DFT results

wurtzite gallium(III) nitride, antisite N on the Ga sublattice (N_Ga), charge -1, spin 1/2, about Cs symmetry, nucleus: Ga with 4 N at 1.86 to 1.97 Å, 3.45 Å from the atom with the most spin
functional: HSE06
nuclear quadrupole coupling constant (NQCC) of gallium-69: -27.3 MHz
η_Q: 0.11
spin-up minus spin-down electron count in the atom's Voronoi cell: 0.001 electrons
d contribution to the site's PAW-sphere spin magnetisation: 0.001 electrons